Simulation summary

Crystal & Space group & Case & Method & Remark & Result & measured \\
\hline
Al4 As4 Cd1 S1 & P1 & - & DD-RSH-CAM with spin-orbit coupling & - & calculated minimum direct energy gap less the fundamental gap with the dielectric-dependent range-separated hybrid DD-RSH-CAM 0.13 eV & - \\
S4 Sc2 Sr1 & Pnma & - & DFT (r2SCAN) & - & net magnetization 0.00 μ_B/atom & - \\
Ga1 Ge3 Pr4 & Pmm2 & wavelength: 633, thickness: 10 & PBEsol, for the best-conducting or the mean polarisation & above a zero of ε1 at 0.95 eV that is too damped to count & energy of the lowest-lying plasmon mode for the most conducting or the mean polarization 13.30 eV & - \\
CdI2-type titanium ditelluride & - & - & Meep, on r²SCAN+rVV10 & - & wire-grid polarizer extinction ratio at 365 nm 28.1 dB; WGP transmission T (λ = 365 nm) 65 % & - \\
Nb13 Pd3 & R-3m & spin-orbit: if heavy & DFT (r2SCAN) & - & r2SCAN square-wire resistivity ρ (w = 8 nm, T = 300 K, any SOC correction included) 40.5 μΩ cm & - \\
O4 Pb2 Pt1 & Pbam & - & DFT (r2SCAN) & - & thermal-conductivity-weighted median phonon mean free path at 300 K from r2SCAN BTE calculations 20.7 nm; r2SCAN-BTE orientationally averaged lattice thermal conductivity at 300 K in the isotopically pure limit 2.47 W/(m·K); four-phonon scattering rate of heat-carrying phonons normalized to their total rate at 300 K (Boltzmann equation, r2SCAN functional) 12.7 % & - \\
Ba3Pd4As4 & C2/m & - & DFT (r2SCAN) & - & E_form -0.97 eV atom⁻¹ & - \\
Fe1 Mg14 O16 V1 & Pmmm & - & r²SCAN+U & - & Λ50 (r2SCAN+U phonon BTE, 300 K) 177.3 nm; four-phonon contribution to the total scattering rate of heat-carrying phonons at 300 K (BTE, r2SCAN+U) 3.8 % & - \\
Cd1 S3 Zn2 & Cmc21 & - & hybrid DFT (HSE06) & - & E_form -0.90 eV atom⁻¹ & - \\
2H-niobium disulfide & - & - & rev-vdW-DF2 & - & atomic volume 19.5 Å³ per atom & - \\
Be2 Te3 Zn1 & Imm2 & - & hybrid DFT (HSE06) & - & calculated band-gap energy 2.67 eV & - \\
cristobalite-type boron arsenate & - & - & DFT (r2SCAN) & - & D_calc 3.63 g/cc; E_coh 5.23 eV atom⁻¹ & density = 3.64 g/cm³ \\